DFT results

With PBEsol on HSE06 geometries, we obtain for substitutional boron on the carbon site adjacent to substitutional beryllium on the silicon site (BC–BeSi) in 4H-silicon carbide (4H polytype, charge -2, spin 1/2, on the hexagonal site of Si and the quasi-cubic site of C, about Cs symmetry) a spin population summed over all B atoms of 0.44 electrons, a spin population summed over all Be atoms of 0.15 electrons, a spin population summed over all C atoms of 0.28 electrons and a spin population summed over all Si atoms of 0.13 electrons. Calculations on substitutional magnesium on the boron site adjacent to interstitial hydrogen (Mg$_\text{B}$–H$_\text{i}$) in h-boron nitride (at the measured lattice, charge -1, spin 1/2, about Cs symmetry) with PBEsol on HSE06 geometries (remark: this charge is never the stable one) yield a spin population summed over all B atoms of 0.62 electrons, a spin population summed over all H atoms of 0.00 electrons, a spin population summed over all Mg atoms of 0.17 electrons and a spin population summed over all N atoms of 0.21 electrons.